{"compound": "InMnNa2Cl6", "space_group": "R3, rhombohedral", "method": "HSE", "computed min. direct gap [eV]": 2.59}
{"compound": "LaCm3O4Cl4", "space_group": "Amm2", "method": "HSE", "computed min. direct gap [eV]": 5.70, "computed SOC-corrected band gap [eV]": 5.15}
{"compound": "PtZn2O4", "space_group": "P4322, tetragonal", "method": "HSE", "computed min. direct gap [eV]": 3.53, "computed SOC-corrected band gap [eV]": 3.49, "computed min. direct gap (incl. SOC) [eV]": 3.49}
{"compound": "HgBiKBr6", "space_group": "P312, trigonal", "method": "HSE", "computed min. direct gap [eV]": 3.62, "computed SOC-corrected band gap [eV]": 3.06, "computed min. direct gap (incl. SOC) [eV]": 3.08}
{"compound": "CaMn3P4O14", "space_group": "P21/c, monoclinic", "method": "HSE", "computed min. direct gap [eV]": 5.42}
{"compound": "Eu2Ba2Sb2O", "space_group": "I4/mmm, tetragonal", "method": "HSE", "computed min. direct gap [eV]": 0.28}
{"compound": "Hg2MgAgF8", "space_group": "P-1, triclinic", "method": "HSE", "computed min. direct gap [eV]": 2.96, "computed SOC-corrected band gap [eV]": 2.90}
{"compound": "InAuSe2", "space_group": "P42/m, tetragonal", "method": "HSE", "computed min. direct gap [eV]": 3.37, "computed SOC-corrected band gap [eV]": 2.92, "computed min. direct gap (incl. SOC) [eV]": 3.31}
{"compound": "NbI3", "space_group": "C2/m, monoclinic", "method": "HSE", "computed min. direct gap [eV]": 1.10}
{"compound": "NpMgLi2Se4", "space_group": "P2/m, monoclinic", "method": "r²SCAN", "computed min. direct gap [eV]": 1.18, "computed SOC-corrected band gap [eV]": 0.98}
{"compound": "Ba2MgMo4O22Se4", "space_group": "P1, triclinic", "method": "HSE", "computed min. direct gap [eV]": 1.98}
{"compound": "Al5As3S3", "space_group": "Pmm2, orthorhombic", "method": "HSE", "computed min. direct gap [eV]": 2.30, "computed SOC-corrected band gap [eV]": 2.29}